Calculated properties

transition-state theory on optB88-vdW//r2SCAN+rVV10 run on TiN(100) (clean surface), reaction [C5H7O2]* + Ru(cymene)(chd) → [C5H7O2]Ru(cymene)* + chd (Ru(cymene)(chd) = (1,3-cyclohexadiene)(p-cymene)ruthenium) at a full inhibitor layer of acetylacetone (enol) (bound by Hacac → C5H7O2* + ½ H2; 3.4 per nm²), less one molecule per cell,, 1.78 nm² supercell, gas pressure 10 Pa (remark: not checked against measurements; a higher saddle may lie on the way; from a constrained structure, not a true saddle; with estimated vibrations) finished: log10 of the reactive sticking coefficient at 250 °C = -25.7